Calculated properties

According to r2SCAN shifted to the HSE06 gap, SrZnHf₂N₄ in Cmcm, No. 63 has a refractive index for 589 nm light polarised parallel to the a-axis of 3.13, an index of refraction for b-polarized light (589 nm) of 3.00 and a refractive index n in the crystallographic c direction at λ = 589 nm of 2.76.
According to r2SCAN shifted to the HSE06 gap, AgScSe₂ in P2₁2₁2₁, No. 19 has a refractive index for 589 nm light polarised parallel to the a-axis of 3.47, an index of refraction for b-polarized light (589 nm) of 3.61 and a refractive index n in the crystallographic c direction at λ = 589 nm of 3.44.
At the r2SCAN+rVV10 shifted to the HSE06 gap level, C₁₇H₁₅CuNO₄ in P1̄, No. 2 shows a refractive index for 589 nm light polarised at an angle of 29° to the a-axis of 1.54, a n(589 nm) at 21° from c of 1.84 and a real part of the refractive index at 589 nm with the electric field 36° off the b axis of 1.97.
According to r2SCAN+rVV10 shifted to the HSE06 gap, BaGa₂SnSe₆ in C2/c, No. 15 has an index of refraction for b-polarized light (589 nm) of 2.70, a refractive index n in the crystallographic c direction at λ = 589 nm of 2.90 and a refractive index at 589 nm normal to the bc plane of 3.10.
At the r2SCAN shifted to the HSE06 gap level, CsClO₂ in Cmcm, No. 63 shows a refractive index for 589 nm light polarised parallel to the a-axis of 1.78, an index of refraction for b-polarized light (589 nm) of 1.61 and a refractive index n in the crystallographic c direction at λ = 589 nm of 1.53.
At the r2SCAN shifted to the HSE06 gap level, Cm₂O₃ in P3̄m1, No. 164 shows a refractive index at 589 nm (E ⊥ c) of 2.23 and a refractive index n in the crystallographic c direction at λ = 589 nm of 2.21.
According to r2SCAN+rVV10 shifted to the HSE06 gap, ScPuI₆ in C2/m, No. 12 has a real part of the refractive index at 589 nm with the electric field 3° off the b axis of 2.10, a refractive index for 589 nm light polarised at an angle of 3° to the a-axis of 2.11 and a refractive index n in the crystallographic c direction at λ = 589 nm of 2.35.
According to r2SCAN shifted to the HSE06 gap, TlCdHfF₇ in Cmcm, No. 63 has a refractive index for 589 nm light polarised parallel to the a-axis of 1.63, an index of refraction for b-polarized light (589 nm) of 1.64 and a refractive index n in the crystallographic c direction at λ = 589 nm of 1.63.
According to r2SCAN+U shifted to the HSE06 gap, Fe2V4O13 in P21/c has a n(589 nm) at 42° from c of 2.15, a refractive index for 589 nm light polarised at an angle of 30° to the a-axis of 2.16 and an index of refraction for b-polarized light (589 nm) of 2.19.
At the r2SCAN+rVV10 shifted to the HSE06 gap level, C₆H₅N₃OS in P2₁, No. 4 shows an index of refraction for b-polarized light (589 nm) of 1.74, a refractive index at 589 nm normal to the bc plane of 2.00 and a refractive index n in the crystallographic c direction at λ = 589 nm of 2.36.
According to r2SCAN shifted to the HSE06 gap, Na2GaAlS4 in I-4 has a refractive index at 589 nm (E ⊥ c) of 2.12 and a refractive index n in the crystallographic c direction at λ = 589 nm of 2.09.
According to r2SCAN+rVV10 shifted to the HSE06 gap, C₇H₈N₂O₂ in Cc, No. 9 has a n(589 nm) at 22° from c of 1.55, an index of refraction for b-polarized light (589 nm) of 2.10 and a refractive index for 589 nm light polarised at an angle of 19° to the a-axis of 3.10.
At the r2SCAN+rVV10 shifted to the HSE06 gap level, Rb₂HfBr₄F₂ in C2/m, No. 12 shows a n(589 nm) at 51° from c of 1.69, a refractive index for 589 nm light polarised at an angle of 38° to the a-axis of 1.84 and an index of refraction for b-polarized light (589 nm) of 1.85.
According to r2SCAN+rVV10 shifted to the HSE06 gap, CaSc₂I₆ in P1̄, No. 2 has a real part of the refractive index at 589 nm with the electric field 20° off the b axis of 2.15, a refractive index for 589 nm light polarised at an angle of 38° to the a-axis of 2.24 and a n(589 nm) at 54° from c of 3.00.
According to r2SCAN shifted to the HSE06 gap, Li₄TeO₅ in P1̄, No. 2 has a real part of the refractive index at 589 nm with the electric field 33° off the b axis of 1.79, a refractive index for 589 nm light polarised at an angle of 37° to the a-axis of 1.81 and a n(589 nm) at 41° from c of 1.82.
At the r2SCAN+U shifted to the HSE06 gap level, GaHfMoO₆ in P4₂nm, No. 102 shows a refractive index at 589 nm (E ⊥ c) of 2.47 and a refractive index n in the crystallographic c direction at λ = 589 nm of 2.52.
According to r2SCAN shifted to the HSE06 gap + SOC, W₂MoTe₂Se₄ in P3m1, No. 156 has a refractive index at 589 nm (E ⊥ c) of 4.60 and a refractive index n in the crystallographic c direction at λ = 589 nm of 3.41.
According to r2SCAN+rVV10 shifted to the HSE06 gap, RbSb in P2₁/c, No. 14 has a refractive index for 589 nm light polarised at an angle of 10° to the a-axis of 2.99, a n(589 nm) at 14° from c of 3.10 and an index of refraction for b-polarized light (589 nm) of 3.78.
According to r2SCAN+rVV10 shifted to the HSE06 gap, BaLaAlSe₄ in P2₁/m, No. 11 has a n(589 nm) at 54° from c of 2.56, an index of refraction for b-polarized light (589 nm) of 2.58 and a refractive index for 589 nm light polarised at an angle of 36° to the a-axis of 2.61.
According to r2SCAN shifted to the HSE06 gap, Ba₂UO₃N in Immm, No. 71 has a refractive index for 589 nm light polarised parallel to the a-axis of 2.27, an index of refraction for b-polarized light (589 nm) of 2.05 and a refractive index n in the crystallographic c direction at λ = 589 nm of 2.10.
At the r2SCAN+rVV10 shifted to the HSE06 gap level, Dy2CBrCl in P3m1 shows a refractive index at 589 nm (E ⊥ c) of 2.41 and a refractive index n in the crystallographic c direction at λ = 589 nm of 2.58.
According to r2SCAN+rVV10 shifted to the HSE06 gap, Ag₅GaBr₈ in I4̄m2, No. 119 has a refractive index at 589 nm (E ⊥ c) of 1.98 and a refractive index n in the crystallographic c direction at λ = 589 nm of 2.00.
At the r2SCAN+rVV10 shifted to the HSE06 gap level, KYSeS in R3m shows a refractive index at 589 nm (E ⊥ c) of 2.36 and a refractive index n in the crystallographic c direction at λ = 589 nm of 2.22.
At the r2SCAN+rVV10 shifted to the HSE06 gap level, Rb₂LaNpS₄ in P2/m, No. 10 shows a RI (λ = 589 nm, ⊥ ab plane) of 2.20, an index of refraction for b-polarized light (589 nm) of 2.54 and a refractive index for 589 nm light polarised parallel to the a-axis of 2.86.
According to r2SCAN+rVV10 shifted to the HSE06 gap, LiErIn₂Cl₆ in P2₁/c, No. 14 has an index of refraction for b-polarized light (589 nm) of 2.04, a refractive index at 589 nm normal to the bc plane of 2.05 and a refractive index n in the crystallographic c direction at λ = 589 nm of 2.05.
According to r2SCAN+rVV10 shifted to the HSE06 gap, CsBa₂I₅ in Immm, No. 71 has a refractive index for 589 nm light polarised parallel to the a-axis of 1.91, an index of refraction for b-polarized light (589 nm) of 1.94 and a refractive index n in the crystallographic c direction at λ = 589 nm of 1.96.
At the r2SCAN shifted to the HSE06 gap level, Rb3AuSn4 in Pmmn shows a refractive index for 589 nm light polarised parallel to the a-axis of 3.01, an index of refraction for b-polarized light (589 nm) of 3.50 and a refractive index n in the crystallographic c direction at λ = 589 nm of 2.91.
At the r2SCAN shifted to the HSE06 gap level, CsNpVO₆ in Imma, No. 74 shows a refractive index for 589 nm light polarised parallel to the a-axis of 2.87, an index of refraction for b-polarized light (589 nm) of 2.60 and a refractive index n in the crystallographic c direction at λ = 589 nm of 2.65.
At the r2SCAN+rVV10 shifted to the HSE06 gap level, AgRuBrCl6 in P1 shows a real part of the refractive index at 589 nm with the electric field 48° off the b axis of 0.48, a refractive index for 589 nm light polarised at an angle of 20° to the a-axis of 1.34 and a refractive index at 589 nm nearly normal to the ab plane of 2.26.
According to r2SCAN+rVV10 shifted to the HSE06 gap, MgS in P6₃/m, No. 176 has a refractive index at 589 nm (E ⊥ c) of 1.86 and a refractive index n in the crystallographic c direction at λ = 589 nm of 1.89. When MgS (B1, Fm-3m) is measured, the refractive index is 2.271 (at 589 nm). When MgS (Fm-3m) is measured, the refractive index is 2.268 (at 589 nm, 298 K).
At the r2SCAN shifted to the HSE06 gap + SOC level, 4H-PbI2 in P63mc shows a refractive index at 589 nm (E ⊥ c) of 3.07 and a refractive index n in the crystallographic c direction at λ = 589 nm of 2.81. Measurements on PbI2 (P-3m1) find a refractive index of 2.8 (at 589 nm, in the basal plane) and a refractive index of 2.13 (at 589 nm, along c).
At the r2SCAN shifted to the HSE06 gap level, Gd₂Pd₂O₅ in P4₂/m, No. 84 shows a refractive index at 589 nm (E ⊥ c) of 2.49 and a refractive index n in the crystallographic c direction at λ = 589 nm of 2.74.